Computed values

According to rev-vdW-DF2, phosphorus replacing one silicon atom 0.5 Å beneath the C54-phase TiSi₂(131) surface terminated by silicon and titanium (a < b < c setting) has a P height above the topmost atoms of the clean surface of -0.52 Å, a Δr(P) relative to the lattice site of 0.05 Å, a shortest P–Ti distance of 2.49 Å, a shortest P–Si distance of 2.51 Å, a P Bader charge of -1.02 e and a largest shift in a host atom's position of 0.13 Å. According to rev-vdW-DF2, a substitutional P atom in the top layer of Mo(100) (remark: metastable, as the impurity lies lower away from the site) has a P height above the topmost atoms of the clean surface of -0.27 Å, a Δr(P) relative to the lattice site of 0.33 Å, a shortest P–Mo distance of 2.53 Å, a P Bader charge of -0.87 e and a largest shift in a host atom's position of 0.27 Å.